GGA-PBEsol run on Ag2ZnBr4 [I-4] finished: theoretical VBM–CBM gap = 1.80 eV